Computed values

A surface Hf atom (bonded to 5 O and N, and to F of the adsorbate; 1.2 Å below the adsorbate-free surface's top heavy atom; one of 2 alike) beside reacted MoF6 (split into F5Mo (on O) and F (on Hf)) on aminated m-HfO2(001) with 3.8 bridging NH2/nm² and 3.8 bridging OH/nm² (coverage 0.95 per nm²) was studied in HSE06 ΔSCF on r2SCAN+rVV10 geometries (remark: its lab check passed, but had no case like this; the surface is metastable, as it has a lower form; other products may be lower; less sure for a transition metal in a compound), where its core-level Hf 4f7/2 binding-energy shift (relative to the substrate's own line) equals -0.12 eV.